First-principles data

- Mo3WO8F8 [Imm2]: rev-vdW-DF2 E_form -2.4 eV per atom
- Sc6PtSe2 [P-62m]: HSE06 E_form -1.1 eV per atom
- BaTaNb3O6 [I4/mmm]: SevenNet-l3i5 (machine-learned potential) E_form -2.4 eV per atom
- RuCo2Ni2RhAl6 [Pmm2]: GGA-PBEsol E_form -0.7 eV per atom
- NiS6F2 [C2/m]: rVV10 (remark: not the ground state) E_form -0.6 eV per atom
- Ba2PdGa2 [C2/m]: GGA-PBEsol E_form -0.5 eV per atom
- Co3Ni5Cu2 [P3m1]: HSE06 (remark: doubtful: the cell isn't fully relaxed) E_form 0.0 eV per atom
- HfTaS3Se [Pm]: rVV10 E_form -1.3 eV per atom
- Zr2Ti4NbN7 [Immm]: mBEEF (remark: doubtful: it includes the strain energy of another functional's geometry) E_form -1.7 eV per atom
- Hf6CN2 [P-31m]: PET-OMAD-S (machine-learned potential) E_form -1.2 eV per atom
- Ti5Te4 [I4/m]: r²SCAN E_form -0.8 eV per atom
- Mg2IrZn2 [C2/c]: r2SCAN+SOC (remark: doubtful: it includes the strain energy of another functional's geometry) E_form -0.3 eV per atom
- ScIn2AlN4 [I-4]: r2SCAN+D3(BJ) E_form -0.9 eV per atom
- In3NP2 [Imm2]: LDA (remark: doubtful: it includes the strain energy of another functional's geometry) E_form -0.1 eV per atom
- Y2PTe [R3m]: MS-PBEl (remark: doubtful: it includes the strain energy of another functional's geometry) E_form -1.6 eV per atom
- C15 LaCo2: GGA-PBEsol E_form -0.1 eV per atom
- ZrMo2N3 [P63/mcm]: HSE06 E_form -0.7 eV per atom
- InAl2N3 [Cc]: HSE06 E_form -0.9 eV per atom
- LaAuZn2Ge [I4mm]: AM05 (remark: doubtful: it includes the strain energy of another functional's geometry) E_form -0.5 eV per atom
- TiMnPd6Zn8 [I4/mmm]: BEEF-vdW (remark: doubtful) E_form -0.4 eV per atom
- Ca3Mg2In3 [Immm]: PET-OMAD-S (machine-learned potential) E_form -0.4 eV per atom
- Ta4Se3S3 [Pm]: LAK (remark: doubtful: it includes the strain energy of another functional's geometry) E_form -0.9 eV per atom
- Co5Al3 [Cmmm]: SevenNet-0 (machine-learned potential) E_form -0.4 eV per atom
- Co3PdZr2Si4 [C222]: AM05 (remark: doubtful: it includes the strain energy of another functional's geometry) E_form -0.9 eV per atom